Computed values

1. SrPt₂Si₂ (P4/nmm): DFT-r2SCAN permittivity at 633 nm (ε1) -9.2, permittivity at 633 nm (ε2) 13
2. Sr3Ac2UN6 (C2/m): DFT-r2SCAN electron mass (at 8° from [101]) 2.3 m_e, electron mass (along b) 2.8 m_e, electron mass (at 7° from [10−1]) 3.4 m_e
3. Y2PdCuAl4 (Amm2): DFT-r2SCAN resistivity times mean free path along worst axis 47.3 ×10⁻¹⁶ Ω m²
4. NpFe₄Al₈ (I4/mmm): DFT-r2SCAN nearest neighbours (Fe–Fe) 2.48 Å, nearest neighbours (Fe–Al) 2.53 Å, nearest neighbours (Np–Al) 3.02 Å
5. La(CN₂)F (P2₁/m): DFT-r2SCAN gap slope with pressure 4.0 meV/GPa, calculated gap slope with log volume -0.34 eV, calculated least direct gap slope with log volume -1.00 eV, hydrostatic bulk modulus 85.3 GPa
6. silver(II) fluoride (I4/mcm): r2SCAN shifted to the HSE06 gap calculated onset above band gap 0.09 eV, onset of direct absorption at 10 per μm 1.38 eV, direct absorption at 589 nm 79 per μm, efficiency of an ideal solar cell 0.5 μm thick by direct absorption 28.8 %
7. TiIr3Ga2 (P4/mmm): DFT-r2SCAN colour CIELAB (L*) 76, colour CIELAB (a*) 1, colour CIELAB (b*) 3, colour CIELAB (C*) 3
8. Rb₃SmY₂S₆ (C2/m): r2SCAN+rVV10 distance to the next valence band 0.00 eV
9. Sc₃Pt₄Zn₄ (Immm): DFT-r2SCAN reflectance (450 nm) 50 %, reflectance (550 nm) 60 %, reflectance (633 nm) 63 %, reflectance (650 nm) 64 %
10. Ti₂PdAu₂ (C2/m): DFT-r2SCAN plasma frequency 2.48 eV, rms Fermi velocity 2.81 ×10⁵ m/s, resistivity times mean free path 25.7 ×10⁻¹⁶ Ω m², lowest plasma frequency 1.96 eV, highest plasma frequency 3.21 eV, resistivity times mean free path along best axis 17.6 ×10⁻¹⁶ Ω m²
11. Fe₄O₃F₅ (Pc): r2SCAN+U nearest neighbours (Fe–O) 1.82 Å, nearest neighbours (Fe–F) 2.01 Å
12. Ca2Rh2Zn3Ga (Cm): DFT-r2SCAN field gradient Vzz (Ga) -2.63 ×10²¹ V/m², field gradient's asymmetry (Ga) 0.65, quadrupole coupling size (Ga) 10.9 MHz, highest NQR line (Ga) 5.82 MHz
13. K₂Na₂HgAs₂ (R3̄m): r2SCAN+rVV10 electrons per atom (filled shells, K 3p) 6.0, band centre from the valence band top (filled shells, K 3p) -14.32 eV, electrons per atom (filled shells, Hg 5d) 9.9, band centre from the valence band top (filled shells, Hg 5d) -7.04 eV, electrons per atom (filled shells, As 4s) 1.8, band centre from the valence band top (filled shells, As 4s) -9.54 eV
14. SrEuZrTiO₆ (F4̄3m): DFT-r2SCAN sunlight absorbed by an opaque piece 85 %, daylight through a 10 nm film 94 %, mean interband ε2 from 800 to 2500 nm 2.7
15. La₆CoIn₂ (C2/m): DFT-r2SCAN mean Bader charge (La) 0.87 e, mean Bader charge (Co) -1.51 e, mean Bader charge (In) -1.86 e
16. Rh₂AuZn₃ (Cmmm): DFT-r2SCAN mean Bader basin volume (Rh) 16.6 Å³, mean Bader basin volume (Au) 18.4 Å³, mean Bader basin volume (Zn) 10.7 Å³
17. Rb₂Ge₂Se₅ (C2/c): r2SCAN+rVV10 electrons per atom (filled shells, Rb 4p) 6.0, band centre from the valence band top (filled shells, Rb 4p) -10.33 eV, electrons per atom (filled shells, Ge 4s) 1.3, band centre from the valence band top (filled shells, Ge 4s) -9.54 eV, electrons per atom (filled shells, Ge 4p) 2.3, electrons per atom (filled shells, Se 4p) 4.6
18. Zr6RhBi2 (P-62m): DFT-r2SCAN calculated band gap 0.00 eV
19. La4Mg5Ge6 (Cmc21): DFT-r2SCAN nearest neighbours (Ge–Ge) 2.56 Å, nearest neighbours (Mg–Ge) 2.63 Å, nearest neighbours (La–Ge) 3.09 Å
20. La₂Zn₅Ge (Cmcm): DFT-r2SCAN plasma frequency 2.75 eV, rms Fermi velocity 3.43 ×10⁵ m/s, resistivity times mean free path 26.5 ×10⁻¹⁶ Ω m², lowest plasma frequency 2.09 eV, highest plasma frequency 3.32 eV, resistivity times mean free path along best axis 18.9 ×10⁻¹⁶ Ω m²
21. Sc₃MnRu₄ (P4/mmm): DFT-r2SCAN states at the Fermi level per eV per atom of its element (Sc 3d) 0.34, states at the Fermi level per eV per atom of its element (Mn 3d) 0.36, states at the Fermi level per eV per atom of its element (Ru 4d) 0.58
22. Na₂Mn₂TaSe₆ (C2/m): DFT-r2SCAN electrons per atom (filled shells, Mn 3d) 5.3, band centre from the Fermi level (filled shells, Mn 3d) -3.34 eV, electrons per atom (filled shells, Ta 5d) 3.5, electrons per atom (filled shells, Se 4p) 4.8, band centre from the Fermi level (filled shells, Se 4p) -3.01 eV
23. Tb₄PtGa₁₂ (Im3̄m): DFT-r2SCAN (remark: 4f levels left out) calculated band gap 0.00 eV
24. SrMg₅Ge₃ (Cmcm): DFT-r2SCAN interband ε2 (3 eV) 24, interband ε2 (5 eV) 5.1